Computed values

* Ru$_{3}$Pb$_{2}$Se$_{2}$ (R$\bar{3}$m): r²SCAN density 10.52 g/cm³, mean distance to the nearest neighbour 2.565 Å, lattice constant a 5.752 Å, lattice constant c 14.48 Å, mean distance from the Ru site to its 2 nearest neighbours 2.431 Å
* Ga$_{2}$AlSbAs$_{2}$ (Pm): r²SCAN density 4.894 g/cm³, mean distance to the nearest neighbour 2.485 Å, lattice constant a 7.143 Å, lattice constant b 4.127 Å, lattice constant c 10.08 Å, β of the conventional cell 90.05 °